First-principles data

With r2SCAN+U, we obtain for cubic Mn3B7O13Br (remark: has imaginary modes) a most negative phonon frequency of -46 1/cm and a highest phonon frequency ω_max of 1270 1/cm.
With r2SCAN+rVV10, we obtain for MgAl2Se2S2 (space group R-3m) a vibrational free energy at 50 K of 44 meV/atom, a vibrational free energy at 100 K of 41 meV/atom, a vibrational free energy at 200 K of 27 meV/atom, a vibrational free energy at 298 K of 4 meV/atom, a vibrational free energy at 600 K of -109 meV/atom and a vibrational free energy at 1000 K of -316 meV/atom.